First-principles data

Task: estimate the LDA result for BaMoSe3 (space group P63/mmc) (at 4 GPa).
Answer: electronic density of states near the Fermi level (within about 0.2 eV) 0.464 states/eV per atom, spin polarization ratio near the Fermi energy 59.39 % and largest on-site spin moment 1.294 μB

Q: What does LAK give for CoCuSn3 (space group P63mc)?
A: The electronic density of states near the Fermi level (within about 0.2 eV) is 0.347 states/eV per atom.

Task: estimate the OFR2 result for Hf3 Ru4 Zn1 (space group R-3m).
Answer: electronic density of states near the Fermi level (within about 0.2 eV) 0.507 states/eV per atom

Task: estimate the HSE06 result for infinite-layer GdNiO2 (under 12 GPa).
Answer: electronic density of states near the Fermi level (within about 0.2 eV) 0.075 states/eV per atom, spin polarization ratio near the Fermi energy 77.82 % and largest on-site spin moment 6.975 μB

Task: estimate the SCAN result for Au1 Mg4 Rh1 (space group Cmmm).
Answer: electronic density of states near the Fermi level (within about 0.2 eV) 0.382 states/eV per atom

Task: estimate the PBEsol result for Al3 Co1 Y3 Zn2 (space group P-62m).
Answer: electronic density of states near the Fermi level (within about 0.2 eV) 1.004 states/eV per atom

Q: What does PBEsol give for Fe1 Ge3 La1 (space group I4mm)?
A: The electronic density of states near the Fermi level (within about 0.2 eV) is 0.493 states/eV per atom.

Task: estimate the LDA result for Ge2 Mg1 Sc2 (space group P4/mbm).
Answer: electronic density of states near the Fermi level (within about 0.2 eV) 0.351 states/eV per atom

Q: What does TM give for Ti3HfC4 (space group Cmmm) (-1% biaxial strain in the (001) plane)?
A: The electronic density of states near the Fermi level (within about 0.2 eV) is 0.145 states/eV per atom, the total energy per atom referenced to zero strain is 3.956 meV/atom and the mean in-plane stress (negative in compression) is -5.746 GPa.

Task: estimate the WC result for A15 V3Al ((001) plane strained biaxially by +1%).
Answer: electronic density of states near the Fermi level (within about 0.2 eV) 1.730 states/eV per atom

Q: What does r2SCAN+rVV10 give for Al2 Ge2 S5 (space group P-3m1)?
A: The electronic density of states near the Fermi level (within about 0.2 eV) is 0.051 states/eV per atom.

Task: estimate the r²SCAN result for Hf4Ru5Ga (space group P4/mmm).
Answer: electronic density of states near the Fermi level (within about 0.2 eV) 0.195 states/eV per atom, Hill shear modulus 106.3 GPa, Hill-averaged Young's modulus 273.2 GPa, elastic constant C11 399.6 GPa, elastic constant C12 113.6 GPa and elastic constant C13 117.8 GPa